Task: estimate the PET-OMAD-S (machine-learned potential) result for ordered InBr0.5Cl0.5 (Pm) (remark: doubtful: the cell and its end members may not have kept one structure).
Answer: InBr–InCl mixing energy (Cmcm endmembers as reference) 5.806 meV atom⁻¹